{"compound": "SrHfRu2Ge2", "space_group": "Pmn21", "method": "PET-OMat-S (machine-learned potential)", "atomic volume [Å³/atom]": 19.5}
{"compound": "HfPtSi(010) surface", "space_group": "No. 62", "system": "7.8 Å thin film", "method": "r²SCAN", "specific surface energy [J/m2]": 2.45}
{"compound": "WSSe", "space_group": "No. 164", "method": "WC", "hole conductivity effective mass (directional harmonic mean) [m_0]": 0.751}
{"compound": "PaPt3", "space_group": "No. 194", "system": "zirconium incorporated on the protactinium sublattice (ZrPa), substituted fraction x = 1/6", "method": "r²SCAN", "lattice constant a [angstrom]": 5.706, "c [angstrom]": 5.024, "⟨d_NN⟩ (dopant site, 12-fold coordination) [angstrom]": 2.904, "atomic volume change ΔΩ/Ω_0 [%]": -1.542}